DFT results

Q: What does RPBE//r²SCAN+rVV10 give for the reaction Al* + F* + Zn(C2H5)2(g) → Al(C2H5)* + ZnF(C2H5)(g) at a top Al atom (originally bonded to 2 O and 2 F) on amorphous Al2O3 (7.2 F nm⁻²) (1.11 nm² surface cell) (remark: not checked against measurements; one patch of a glass that a learned potential made; the surface is metastable, as it has a lower form)?
A: The energy change on ligand uptake is 0.78 eV.

Task: estimate the RPBE//r²SCAN+rVV10 result for the reaction Mg(HCOO)* + Cl* + HCOOH(g) → Mg(HCOO)2* + HCl(g) at a top Mg atom (originally bonded to 5 Cl) on MgCl2(10-14) (1.56 nm² cell) (remark: not checked against measurements).
Answer: energy change on ligand uptake 0.15 eV

Task: estimate the rev-vdW-DF2//r²SCAN+rVV10 result for the reaction Ga(SCH3)2* + F* + CH3SH(g) → Ga(SCH3)3* + HF(g) at a top Ga atom (originally bonded to 3 F and 2 O) on fluorinated β-Ga2O3(010) with 11.6 F/nm² (1.37 nm² surface cell) (remark: not checked against measurements; a state may be metastable; the surface is metastable, as it has a lower form).
Answer: energy change on ligand uptake 0.17 eV

Task: estimate the ωB97M-V//r²SCAN+rVV10 result for the reaction Hf* + CH3OH(g) → Hf(OCH3)* + H* (on O) at a top Hf atom (originally bonded to 6 O) on bare monoclinic HfO2(-111) (1.31 nm² cell) (remark: not checked against measurements).
Answer: energy change on ligand uptake -1.94 eV

Q: What does r²SCAN+rVV10 give for the reaction Zn* + F* + Sn(acac)2(g) → Zn(acac)* + SnF(acac)(g) at a top Zn atom (originally bonded to 5 F) on ZnF2(110) (1.65 nm² cell) (remark: not checked against measurements)?
A: The energy change on ligand uptake is -0.67 eV.

Task: estimate the HSE06-D3(BJ)//r²SCAN+rVV10 result for the reaction Sn* + PMe3(g) → Sn(PMe3)* at a top Sn atom (originally bonded to 6 F) on SnF4 (001) surface (1.65 nm² surface cell) (remark: not checked against measurements; a state may be metastable).
Answer: energy change on ligand uptake -2.40 eV

Task: estimate the r²SCAN+rVV10 result for the reaction Mg* + CH3SH(g) → Mg(SCH3)* + H* (on O) at a top Mg atom (originally bonded to 5 O) on bare MgO(100) (1.41 nm² cell) (remark: not checked against measurements).
Answer: energy change on ligand uptake -0.54 eV

Q: What does r²SCAN+rVV10 give for the reaction Sn(tfac)* + Htfac(g) → Sn(tfac)2* + H* (on O) (tfac = trifluoroacetylacetonate) at a top Sn atom (originally bonded to 5 O) on clean rutile SnO2(110) surface (1.29 nm² surface cell) (remark: not checked against measurements; a state may be metastable; crowded by its periodic images; sensitive to the slab's thickness)?
A: The energy change on ligand uptake is -0.27 eV.

Task: estimate the ωB97M-V//r²SCAN+rVV10 result for the reaction La* + F* + H2(g) → LaH* + HF(g) at a top La atom (originally bonded to 9 F) on LaF3 (0001) surface (1.33 nm² surface cell) (remark: not checked against measurements).
Answer: energy change on ligand uptake 2.25 eV

Task: estimate the ωB97M-V//r²SCAN+rVV10 result for the reaction Y(acac)* + F* + Hacac(g) → Y(acac)2* + HF(g) at a top Y atom (originally bonded to 8 F) on YF3 (010) surface (1.66 nm² surface cell) (remark: not checked against measurements; a state may be metastable).
Answer: energy change on ligand uptake -0.07 eV

Task: estimate the ωB97M-V//r²SCAN+rVV10 result for the reaction Zr(C2H5)* + F* + C2H6(g) → Zr(C2H5)2* + HF(g) at a top Zr atom (originally bonded to 6 F) on (-111) surface of β-ZrF4 (1.80 nm² surface cell) (remark: not checked against measurements).
Answer: energy change on ligand uptake 3.02 eV

Q: What does ωB97M-V//r²SCAN+rVV10 give for the reaction AlCl2* + F* + SiCl4(g) → AlCl3* + SiFCl3(g) at the added Al atom (originally bonded to 5 F) on (01-12) face of α-AlF3 after addition of one AlF3 formula unit (1.92 nm² surface cell) (remark: not checked against measurements; a state may be metastable)?
A: The energy change on ligand uptake is -0.04 eV.

Q: What does ωB97M-V//r²SCAN+rVV10 give for the reaction Zr* + F* + CH4(g) → Zr(CH3)* + HF(g) at a top Zr atom (originally bonded to already come out onto the surface, 6.4 Å from its site, and has 6 F) on fluorinated m-ZrO2(-111), F areal density 18.0 × 10¹⁴ cm⁻² (1.33 nm² cell of a rebuilt version of the surface) (remark: not checked against measurements; includes a rearrangement of the surface; the surface has many rebuilt forms, and lower ones may exist; the surface is metastable, as it has a lower form)?
A: The energy change on ligand uptake is 2.34 eV.

Task: estimate the HSE06-D3(BJ)//r²SCAN+rVV10 result for the reaction Zn(acac)* + F* + Hacac(g) → Zn(acac)2* + HF(g) at a top Zn atom (originally bonded to 4 F and 1 O) on fluorinated ZnO(10-10) in the wurtzite structure, 11.9×10¹⁴ F/cm² (1.34 nm² surface cell) (remark: not checked against measurements; crowded by its periodic images; the surface is metastable, as it has a lower form).
Answer: energy change on ligand uptake -0.52 eV

Task: estimate the ωB97M-V//r²SCAN+rVV10 result for the reaction Si* + F* + Al(CH3)3(g) → Si(CH3)* + AlF(CH3)2(g) at a top Si atom (originally bonded to 3 O and 1 F) on α-cristobalite SiO2(101) at a surface fluorine density of 4.9 nm⁻² (1.63 nm² surface cell) (remark: not checked against measurements).
Answer: energy change on ligand uptake -0.77 eV

Task: estimate the RPBE//r²SCAN+rVV10 result for the reaction Ni* + F* + CH4(g) → Ni(CH3)* + HF(g) at a top Ni atom (originally bonded to 5 F) on NiF2 (110) surface (1.20 nm² surface cell) (remark: not checked against measurements).
Answer: energy change on ligand uptake 2.00 eV

Task: estimate the ωB97M-V//r²SCAN+rVV10 result for the reaction Sc(CH3)2* + F* + Al(CH3)3(g) → Sc(CH3)3* + AlF(CH3)2(g) at a top Sc atom (originally bonded to 5 F) on ScF3(100) at its fivefold site (1.62 nm² surface cell) (remark: not checked against measurements).
Answer: energy change on ligand uptake 0.56 eV

Q: What does RPBE//r²SCAN+rVV10 give for the reaction Hf(NH3)* + NH3(g) → Hf(NH3)2* at a top Hf atom (originally bonded to already come out onto the surface, 6.3 Å from its site, and has 6 F) on fluorinated m-HfO2(-111), F areal density 18.3 × 10¹⁴ cm⁻² (1.31 nm² cell of a rebuilt version of the surface) (remark: not checked against measurements; the surface has many rebuilt forms, and lower ones may exist; the surface is metastable, as it has a lower form)?
A: The energy change on ligand uptake is -1.16 eV.

Task: estimate the rev-vdW-DF2//r²SCAN+rVV10 result for the reaction Zn(NMe2)* + Cl* + HNMe2(g) → Zn(NMe2)2* + HCl(g) at a top Zn atom (originally bonded to 4 Cl) on (100)-oriented δ-ZnCl2 surface (1.82 nm² surface cell) (remark: not checked against measurements).
Answer: energy change on ligand uptake 0.80 eV

Task: estimate the RPBE//r²SCAN+rVV10 result for the reaction HfCl2* + F* + SiCl4(g) → HfCl3* + SiFCl3(g) at a top Hf atom (originally bonded to 6 F) on amorphous HfF4 (1.39 nm² cell) (remark: not checked against measurements; a state may be metastable; one site of one small amorphous model).
Answer: energy change on ligand uptake 0.07 eV

Q: What does r²SCAN+rVV10 give for the reaction Li* + F* + SiH4(g) → LiH* + SiH3F(g) at a top Li atom (originally bonded to 5 F) on LiF (100) surface (1.18 nm² surface cell) (remark: not checked against measurements)?
A: The energy change on ligand uptake is 1.51 eV.

Task: estimate the HSE06-D3(BJ)//r²SCAN+rVV10 result for the reaction Hf(CH3)3* + F* + CH4(g) → Hf(CH3)4* + HF(g) at a top Hf atom (originally bonded to 6 F) on amorphous-phase HfOF2 (1.39 nm² surface cell) (remark: not checked against measurements; one site of one small amorphous model).
Answer: energy change on ligand uptake 2.48 eV

Task: estimate the RPBE//r²SCAN+rVV10 result for the reaction Ni(acac)* + Cl* + Hacac(g) → Ni(acac)2* + HCl(g) at a top Ni atom (originally bonded to 5 Cl) on NiCl2(10-14) (1.44 nm² cell) (remark: not checked against measurements; its electronic state is in doubt).
Answer: energy change on ligand uptake 1.37 eV

Task: estimate the RPBE//r²SCAN+rVV10 result for the reaction InCl* + F* + HCl(g) → InCl2* + HF(g) at a top In atom (originally bonded to 6 F) on InF3(01-12) (1.17 nm² cell) (remark: not checked against measurements; a state may be metastable).
Answer: energy change on ligand uptake 0.18 eV

Task: estimate the rev-vdW-DF2//r²SCAN+rVV10 result for the reaction Co(NMe3)* + NMe3(g) → Co(NMe3)2* at a top Co atom (originally bonded to 5 Cl) on CoCl2 (10-14) surface (1.49 nm² surface cell) (remark: not checked against measurements).
Answer: energy change on ligand uptake -0.41 eV

Task: estimate the ωB97M-V//r²SCAN+rVV10 result for the reaction InI* + F* + HI(g) → InI2* + HF(g) at a top In atom (originally bonded to 3 O and 3 F) on fluorinated bixbyite In2O3(111), with 3.4 F per nm² (1.78 nm² cell) (remark: not checked against measurements; a state may be metastable).
Answer: energy change on ligand uptake -0.43 eV

Task: estimate the rev-vdW-DF2//r²SCAN+rVV10 result for the reaction Ag* + Cl* + CF3COOH(g) → Ag(CF3COO)* + HCl(g) at a top Ag atom (originally bonded to 4 Cl) on AgCl (100) surface (1.81 nm² surface cell) (remark: not checked against measurements; the whole slab distorted, so it may not be the real surface).
Answer: energy change on ligand uptake 0.52 eV

Task: estimate the rev-vdW-DF2//r²SCAN+rVV10 result for the reaction Y(hfac)* + F* + Hhfac(g) → Y(hfac)2* + HF(g) at a top Y atom (originally bonded to 3 O and 3 F) on fluorinated bixbyite Y2O3(111) with 3.1 F/nm² (1.94 nm² surface cell) (remark: not checked against measurements; a state may be metastable).
Answer: energy change on ligand uptake -0.04 eV

Task: estimate the RPBE//r²SCAN+rVV10 result for the reaction Al(NH3)* + NH3(g) → Al(NH3)2* at a top Al atom (originally bonded to 4 F and 2 O) on amorphous AlOF (in a rebuilt form of the surface, 1.39 nm² cell) (remark: not checked against measurements; a state may be metastable; one site of one small amorphous model).
Answer: energy change on ligand uptake 0.60 eV

Task: estimate the HSE06-D3(BJ)//r²SCAN+rVV10 result for the reaction Ga* + F* + Ga(NMe2)3(g) → Ga(NMe2)* + GaF(NMe2)2(g) at a top Ga atom (originally bonded to 5 F) on GaF3(01-12) at its fivefold site (2.01 nm² surface cell) (remark: not checked against measurements; a state may be metastable; a structure isn't fully relaxed; its electronic state is in doubt).
Answer: energy change on ligand uptake 0.85 eV

Task: estimate the RPBE//r²SCAN+rVV10 result for the reaction Ni(hfac)* + Hhfac(g) → Ni(hfac)2* + 0.5 H2(g) at the added Ni atom (originally bonded to 3 Ni) on Ni(111) (one adatom) (1.30 nm² surface cell) (remark: not checked against measurements; crowded by its periodic images).
Answer: energy change on ligand uptake 0.86 eV